Calculated properties

Formula, Space group, Theory, Result
monoclinic Cl3 K1 Na1 Rb1, "P2_1/m, monoclinic", r²SCAN+rVV10, K quadrupolar coupling constant CQ (absolute value) 1.21 MHz; highest zero-field quadrupole resonance frequency of the K nuclei 0.612 MHz; EFG tensor eigenvalue Vzz for Na 0.45 ×10²¹ V/m²; sodium electric field gradient (EFG) asymmetry parameter 0.56; Na quadrupolar coupling constant CQ (absolute value) 1.13 MHz; highest zero-field quadrupole resonance frequency of the Na nuclei 0.595 MHz
monoclinic Cl1 I1 Mo1 O2, "Cc, monoclinic", r²SCAN+rVV10, I quadrupolar coupling constant CQ (absolute value) 659 MHz; highest zero-field quadrupole resonance frequency of the I nuclei 198 MHz; EFG tensor eigenvalue Vzz for Cl 13.7 ×10²¹ V/m²; chlorine electric field gradient (EFG) asymmetry parameter 0.20; Cl quadrupolar coupling constant CQ (absolute value) 27.0 MHz; highest zero-field quadrupole resonance frequency of the Cl nuclei 13.6 MHz
hexagonal Ga1 Ni1 Zr1, "P-62m, hexagonal", r2SCAN meta-GGA, Ga quadrupolar coupling constant CQ (absolute value) 11.4 MHz; highest zero-field quadrupole resonance frequency of the Ga nuclei 6.20 MHz
trigonal Ba3 Mg1 O9 Sb2, "P-3m1, trigonal", r2SCAN meta-GGA, Sb quadrupolar coupling constant CQ (absolute value) 70.9 MHz; highest zero-field quadrupole resonance frequency of the Sb nuclei 21.3 MHz
tetragonal Ge2 Ir1 K1 Pt1, "I-4m2, tetragonal", r2SCAN meta-GGA, Ge quadrupolar coupling constant CQ (absolute value) 25.1 MHz; highest zero-field quadrupole resonance frequency of the Ge nuclei 4.06 MHz
triclinic C11H11ClN5O7Re, "P-1, triclinic", r²SCAN+rVV10, Cl quadrupolar coupling constant CQ (absolute value) 0.791 MHz; highest zero-field quadrupole resonance frequency of the Cl nuclei 0.452 MHz
tetragonal Au1 N1 Ni1 Sr2, "P4/mmm, tetragonal", r2SCAN meta-GGA, Ni quadrupolar coupling constant CQ (absolute value) 6.28 MHz; highest zero-field quadrupole resonance frequency of the Ni nuclei 3.14 MHz; EFG tensor eigenvalue Vzz for N -1.80 ×10²¹ V/m²; nitrogen electric field gradient (EFG) asymmetry parameter 0.00; N quadrupolar coupling constant CQ (absolute value) 0.890 MHz; highest zero-field quadrupole resonance frequency of the N nuclei 0.667 MHz
triclinic C16H16N2OS, "P-1, triclinic", r²SCAN+rVV10, S quadrupolar coupling constant CQ (absolute value) 34.0 MHz; highest zero-field quadrupole resonance frequency of the S nuclei 19.3 MHz
rhombohedral Cl1 F1 I1 Np1, "R3m, rhombohedral", r²SCAN+rVV10, Cl quadrupolar coupling constant CQ (absolute value) 0.451 MHz; highest zero-field quadrupole resonance frequency of the Cl nuclei 0.225 MHz; EFG tensor eigenvalue Vzz for F -5.56 ×10²¹ V/m²; fluorine electric field gradient (EFG) asymmetry parameter 0.00
tetragonal Cu1 O1 Sb1 Y1, "P4/nmm, tetragonal", r2SCAN meta-GGA, O quadrupolar coupling constant CQ (absolute value) 0.668 MHz; highest zero-field quadrupole resonance frequency of the O nuclei 0.200 MHz
tetragonal La2 Pd3 Sn4 Zn1, "P-4m2, tetragonal", r2SCAN meta-GGA, Zn quadrupolar coupling constant CQ (absolute value) 7.68 MHz; highest zero-field quadrupole resonance frequency of the Zn nuclei 2.30 MHz
tetragonal Al1 Cr4 Ga1, "P4/mmm, tetragonal", r2SCAN meta-GGA, Al quadrupolar coupling constant CQ (absolute value) 1.48 MHz; highest zero-field quadrupole resonance frequency of the Al nuclei 0.444 MHz
cubic Cr4 Mo1 Pt1, "F-43m, cubic", r2SCAN meta-GGA, Cr quadrupolar coupling constant CQ (absolute value) 10.9 MHz; highest zero-field quadrupole resonance frequency of the Cr nuclei 5.50 MHz
CaNiO3, R-3c, r²SCAN+U, Ni quadrupolar coupling constant CQ (absolute value) 3.68 MHz; highest zero-field quadrupole resonance frequency of the Ni nuclei 1.84 MHz; EFG tensor eigenvalue Vzz for O 15.6 ×10²¹ V/m²; oxygen electric field gradient (EFG) asymmetry parameter 0.24; O quadrupolar coupling constant CQ (absolute value) 9.68 MHz; highest zero-field quadrupole resonance frequency of the O nuclei 2.87 MHz
cubic La4 Ru1 Zn1, "F-43m, cubic", r2SCAN meta-GGA, Zn quadrupolar coupling constant CQ (absolute value) 2.38 MHz; highest zero-field quadrupole resonance frequency of the Zn nuclei 0.713 MHz
BaAuGe, P-6m2, r2SCAN meta-GGA, Ge quadrupolar coupling constant CQ (absolute value) 31.6 MHz; highest zero-field quadrupole resonance frequency of the Ge nuclei 5.26 MHz
orthorhombic Al2 Ca1 Cu3, "Cmcm, orthorhombic", r2SCAN meta-GGA, Al quadrupolar coupling constant CQ (absolute value) 3.57 MHz; highest zero-field quadrupole resonance frequency of the Al nuclei 0.990 MHz
rhombohedral rubidium hexafluoroarsenate, "R-3, rhombohedral", r2SCAN meta-GGA, As quadrupolar coupling constant CQ (absolute value) 2.77 MHz; highest zero-field quadrupole resonance frequency of the As nuclei 1.39 MHz; EFG tensor eigenvalue Vzz for F 19.6 ×10²¹ V/m²; fluorine electric field gradient (EFG) asymmetry parameter 0.07
Cs3RbRe2O8, C2/m, r2SCAN meta-GGA, Re quadrupolar coupling constant CQ (absolute value) 372 MHz; highest zero-field quadrupole resonance frequency of the Re nuclei 102 MHz
monoclinic Ba2 Cu2 O6 Rh1, "C2/m, monoclinic", r²SCAN+U, Cu quadrupolar coupling constant CQ (absolute value) 20.7 MHz; highest zero-field quadrupole resonance frequency of the Cu nuclei 11.6 MHz; EFG tensor eigenvalue Vzz for Rh 12.6 ×10²¹ V/m²; rhodium electric field gradient (EFG) asymmetry parameter 0.44
trigonal C1 Nb1 Sn1 Zr1, "P-3m1, trigonal", r2SCAN meta-GGA, Nb quadrupolar coupling constant CQ (absolute value) 6.65 MHz; highest zero-field quadrupole resonance frequency of the Nb nuclei 1.11 MHz; EFG tensor eigenvalue Vzz for Sn -28.0 ×10²¹ V/m²; tin electric field gradient (EFG) asymmetry parameter 0.00
hexagonal Ga3 Ir1 Ni1 Rh1 Ti3, "P-6, hexagonal", r2SCAN meta-GGA, Ni quadrupolar coupling constant CQ (absolute value) 5.23 MHz; highest zero-field quadrupole resonance frequency of the Ni nuclei 2.62 MHz; EFG tensor eigenvalue Vzz for Rh 11.0 ×10²¹ V/m²; rhodium electric field gradient (EFG) asymmetry parameter 0.00; EFG tensor eigenvalue Vzz for Ga 5.63 ×10²¹ V/m²; gallium electric field gradient (EFG) asymmetry parameter 0.33
trigonal zinc pertechnetate, "P-3m1, trigonal", r²SCAN+rVV10, Tc quadrupolar coupling constant CQ (absolute value) 3.14 MHz; highest zero-field quadrupole resonance frequency of the Tc nuclei 0.524 MHz
monoclinic Al1 Mo8 V2, "C2/m, monoclinic", r2SCAN meta-GGA, Al quadrupolar coupling constant CQ (absolute value) 0.361 MHz; highest zero-field quadrupole resonance frequency of the Al nuclei 0.108 MHz
orthorhombic La1 N4 Nb2 Ni1, "Cmcm, orthorhombic", r2SCAN meta-GGA, Ni quadrupolar coupling constant CQ (absolute value) 21.9 MHz; highest zero-field quadrupole resonance frequency of the Ni nuclei 11.8 MHz; EFG tensor eigenvalue Vzz for Nb -5.63 ×10²¹ V/m²; niobium electric field gradient (EFG) asymmetry parameter 0.41; Nb quadrupolar coupling constant CQ (absolute value) 43.6 MHz; highest zero-field quadrupole resonance frequency of the Nb nuclei 7.16 MHz
Nb2V2C3, C2/m, r2SCAN meta-GGA, V quadrupolar coupling constant CQ (absolute value) 8.30 MHz; highest zero-field quadrupole resonance frequency of the V nuclei 1.76 MHz
orthorhombic Ba2 Ge1 In1 Te5, "Cmc2_1, orthorhombic", r²SCAN+rVV10, Ge quadrupolar coupling constant CQ (absolute value) 36.2 MHz; highest zero-field quadrupole resonance frequency of the Ge nuclei 6.03 MHz
triclinic C3H4LiN7O, "P-1, triclinic", r²SCAN+rVV10, O quadrupolar coupling constant CQ (absolute value) 6.66 MHz; highest zero-field quadrupole resonance frequency of the O nuclei 1.77 MHz
rhombohedral Ag2 Ba1 Ca2 In2, "R-3m, rhombohedral", r2SCAN meta-GGA, In quadrupolar coupling constant CQ (absolute value) 19.1 MHz; highest zero-field quadrupole resonance frequency of the In nuclei 3.18 MHz
Ca2La2In2N, I41/amd, r2SCAN meta-GGA, La quadrupolar coupling constant CQ (absolute value) 137 MHz; highest zero-field quadrupole resonance frequency of the La nuclei 29.3 MHz; EFG tensor eigenvalue Vzz for In -12.4 ×10²¹ V/m²; indium electric field gradient (EFG) asymmetry parameter 0.23; In quadrupolar coupling constant CQ (absolute value) 232 MHz; highest zero-field quadrupole resonance frequency of the In nuclei 38.6 MHz
trigonal Ca2 Mn1 Ni1 O6, "P312, trigonal", r²SCAN+U, Mn quadrupolar coupling constant CQ (absolute value) 13.7 MHz; highest zero-field quadrupole resonance frequency of the Mn nuclei 4.11 MHz; EFG tensor eigenvalue Vzz for O -10.5 ×10²¹ V/m²; oxygen electric field gradient (EFG) asymmetry parameter 0.75; O quadrupolar coupling constant CQ (absolute value) 6.53 MHz; highest zero-field quadrupole resonance frequency of the O nuclei 1.80 MHz
MgCrBO4, Pnma, r²SCAN+U, Cr quadrupolar coupling constant CQ (absolute value) 12.1 MHz; highest zero-field quadrupole resonance frequency of the Cr nuclei 6.70 MHz; EFG tensor eigenvalue Vzz for B 0.63 ×10²¹ V/m²; boron electric field gradient (EFG) asymmetry parameter 0.03; B quadrupolar coupling constant CQ (absolute value) 0.621 MHz; highest zero-field quadrupole resonance frequency of the B nuclei 0.310 MHz